Simulation summary

cubic TaV3Mo2Os2 [Pn-3m, No. 224] / DFT (r2SCAN) / crystallographic density Dx: 12.93 g/cc / avg. NN distance rNN: 2.664 angstrom / cell parameter a: 6.151 angstrom / mean separation ⟨d⟩ between tantalum and its 8 closest neighbors: 2.664 angstrom / mean separation ⟨d⟩ between vanadium and its 8 closest neighbors: 2.664 angstrom